First-principles data

LDA run on ordered AlP₀.₅Sb₀.₅ [Cm, #8], substitutional As impurity at the Sb site (site 1 of 3), 11.1% As doping finished: theoretical max. energy gap near E_F = 0.816 eV, theoretical energy of the lowest unoccupied state relative to the highest occupied state = 0.816 eV
HSE06 run on Ag₂ZnSnS₄ [I4̄2m, #121], substitutional Gd impurity at the Ag site, 1 in every 8 substituted finished: theoretical max. energy gap near E_F = 0.740 eV, theoretical energy of the lowest unoccupied state relative to the highest occupied state = 0.000 eV
PBEsol run on InMnVF6 [P312], neutral O interstitial, 27-atom cell (remark: doubtful) finished: theoretical max. energy gap near E_F = 0.432 eV
DD-r2SCANH run on Y₂ScGaN₄ [C2/m, #12] finished: theoretical max. energy gap near E_F = 1.707 eV, theoretical energy of the lowest unoccupied state relative to the highest occupied state = 1.707 eV
HSE06 run on Ga₇AlN₆P₂ [Pm, #6], neutral Ga vacancy (site 4 of 5), 32 atoms per supercell finished: theoretical max. energy gap near E_F = 0.637 eV, theoretical energy of the lowest unoccupied state relative to the highest occupied state = 0.175 eV, total spin moment m_s of the cell = 1 μB, highest spin moment of any atom = 0.546 μB
AK13 run on Zn₆S₃Se₂Te [C222, #21], neutral Se vacancy, 24 atoms per supercell finished: theoretical max. energy gap near E_F = 2.516 eV, theoretical energy of the lowest unoccupied state relative to the highest occupied state = 2.516 eV
HSE06 run on Ac₂MnO₂Se₂ [P1̄, #2], neutral Ac vacancy, 28 atoms per supercell finished: theoretical max. energy gap near E_F = 1.494 eV, theoretical energy of the lowest unoccupied state relative to the highest occupied state = 1.494 eV, total spin moment m_s of the cell = 1 μB, highest spin moment of any atom = 4.217 μB
HSE06 run on Na3Ca3InP4 [P63mc], neutral Ca-on-Na antisite, 44-atom cell (remark: doubtful: differences from other cells or methods may come from unequal k-meshes, smearings or other settings) finished: theoretical max. energy gap near E_F = 1.510 eV